Simulation summary

Compound & Case & Theory & Remark & Zero-point correction to the adsorption energy before reaction [eV] \\
\hline
H-covered InN(0001) & reaction SiH2(g) + H* → SiH3* (insertion in a surface bond) at a surface In atom, H on three top atoms in four, 1.30 nm² cell & r2SCAN+rVV10 & a structure isn't fully relaxed & 0.14 \\
OH-terminated β-Ga$_2$O$_3$(010) with 5.8 terminal OH/nm² plus 5.8 bridging OH/nm² & reaction O-H* + InCl3 → O-InCl2* + HCl (first ligand exchange), 1.37 nm² cell & r2SCAN+rVV10 & a more strongly bound state lies off this path & 0.05 \\